First-principles data

Within ωB97M-V//ωB97X-D3(BJ), the gas-phase dissociation SeH(OtBu)⁻ → Se(OtBu)⁻ + H (remark: not checked against measurements) is found to have a dissociation energy at 0 K of 1.74 eV. the gas-phase dissociation ZnH(OtBu)⁺ → Zn(OtBu) + H⁺ was studied in ωB97M-V//ωB97X-D3(BJ) (remark: not checked against measurements), where its dissociation energy at 0 K equals 8.05 eV.